According to HISS, a V_O complex with 2 N replacing 2 neighboring O, near the a-HfO<sub>2</sub>/a-In<sub>3</sub>GaZn<sub>2</sub>O<sub>8</sub> interface (at a depth of 0.5 Å in amorphous In<sub>3</sub>GaZn<sub>2</sub>O<sub>8</sub> from interface 1) (remark: one site in one model; the glass itself may hold the carrier; the defect moves or rebonds away from this site; a nearby site is lower; a lower state of another sort isn't counted; the same calculation in HSE06 missed its lab check) has a trap energy E<sub>T</sub> − E<sub>V</sub> for the +4/0 transition, with respect to the a-In<sub>3</sub>GaZn<sub>2</sub>O<sub>8</sub> valence band of 2.66 eV.

At the HISS level, an O vacancy with added 2 H near the interface of amorphous Al2O3 on amorphous In3GaZn2O8 (0.4 Å into the amorphous In3GaZn2O8 from interface 1) (remark: one site in one model; the glass itself may hold the carrier; the passivant doesn't stay bonded at the defect; the same calculation in HSE06 missed its lab check) shows a trap energy E<sub>T</sub> − E<sub>V</sub> for the +4/+2 transition, with respect to the a-In<sub>3</sub>GaZn<sub>2</sub>O<sub>8</sub> valence band of 2.88 eV.